Computed values

[PBEsol] CsF6ScZn (P312, no. 149) (remark: doubtful): direction-averaged hole mass mh (harmonic mean) = 6.439 m_e
[r2SCAN] Ba2CaS6Ta (C2/m, no. 12): average distance from the S site to its first coordination shell = 2.430 Å
[optB88-vdW] Ge8TaV2W (P-1, no. 2): formation energy = 0.08 eV/atom
[rVV10] CsS2Sc (P63/mmc, no. 194) (remark: without LO-TO splitting): highest-frequency Γ mode without LO–TO splitting = 347 cm-1
[PBEsol] Be3F4H4Mg (C2, no. 5): atomic volume = 12.3 A^3/atom
[r2SCAN] Ba4BiITe2 (I4/mmm, no. 139) (remark: doubtful): CBM effective mass = 0.35 m_e
[PBEsol] AgCuSe4SiZn (I-4, no. 82): calculated band gap = 0.26 eV
[PBEsol] CaCuS3Y (C2/m, no. 12): vt (polycrystal) = 3.027 km s⁻¹, Debye temperature (elastic) = 368.0 K
[HSE06+D3(BJ)] OF2 (I41/amd): calculated minimum direct band gap = 6.314 eV
[HSE06] Ag2CaGa3 (P6/mmm, no. 191): atomic volume = 19.6 A^3/atom
[HSE06] NaPSe2 (R-3m, no. 166): ρ = 4.131 g/cc, nearest-neighbor distance averaged over all atoms = 2.694 Å, length of lattice vector a = 3.767 Å, c = 20.79 Å, ⟨d⟩ from the P site to its 6 NNs = 2.596 Å
[HSE06] GeO8Zr3 (Pmmm, no. 47): bulk elastic modulus = 220 GPa